{"formula": "CaCo2N2", "sg": "I4/mcm", "xc": "r2SCAN meta-GGA", "principal EFG component Vzz at the Ca site [×10²¹ V/m²]": 0.50, "ηQ(Ca)": 0.00, "magnitude of e²qQ/h at the Ca site [MHz]": 0.496, "highest zero-field quadrupole resonance frequency of the Ca nuclei [MHz]": 0.106, "principal EFG component Vzz at the Co site [×10²¹ V/m²]": -3.29, "ηQ(Co)": 0.60}